Computed values

SiO2 on GaN(1-100), Ga atom (bonded to 3 N at 1.99 to 2.02 Å; 0.0 Å from the defect's centre; 0.6 Å into the GaN from the interface) at a Ga dangling bond (backed by three N) (charge 0; spin moment 1 μB; 0.6 Å into the GaN from the interface) in a stack by DFT-HSE06 (remark: one small model of the interface) => ground-state IAO charge of Ga 0.60 e